Simulation summary

K₂PdF₅ (P4/mmm) | DFT-r2SCAN | formation energy: -2.3 eV per atom
Ta₂Co₆B (Fm3̄m) | DFT-r2SCAN | formation energy: -0.2 eV per atom
Sc6CP2 (P21/c) | DFT-PBEsol | formation energy: -0.9 eV per atom
La₅NiI₅ (C2/m) | DFT-HSE06 | formation energy: -1.2 eV per atom